Simulation summary

PBEsol gives SrMg2In3Pd2 intermetallic in Cm, monoclinic an atomic volume of 22.4 Å3/atom.

PET-MAD-S 1.6 (machine-learned potential) predicts that Si2CSn in Fmm2, orthorhombic has an atomic volume of 18.5 Å3/atom.

PBEsol gives ZnInAl in P4/nmm an atomic volume of 18.8 Å3/atom.

GAM gives Zn4SeSPo2 in I-4 an atomic volume of 28.6 Å3/atom.

HSE06 predicts that MgCd2Zn3S6 (magnesium cadmium zinc sulfide) in Cm, monoclinic has an atomic volume of 22.2 Å3/atom.

r²SCAN+rVV10+SOC predicts that MgSbO2F in P2_1/m, monoclinic (uniaxial [001] strain of +1%) has an atomic volume of 13.1 Å3/atom.

PBEsol predicts that MgTlO6Br in P312, trigonal has an atomic volume of 11.6 Å3/atom.

PBEsol gives FeB-type TiSi in Pnma an atomic volume of 14.5 Å3/atom.

BLYP+D3(BJ) predicts that BeCd3S4 (beryllium cadmium sulfide) in P-43m, cubic (under biaxial strain of -0.5% in the (001) plane) has an atomic volume of 21.7 Å3/atom.

HISS gives ordered CaZn0.25Hg0.75As in P1, triclinic an atomic volume of 25.0 Å3/atom.

LDA gives CaZn2SiAs in I4mm, tetragonal an atomic volume of 18.0 Å3/atom.

rMS-RPBEl gives LuNi4Ge in F-43m an atomic volume of 13.2 Å3/atom.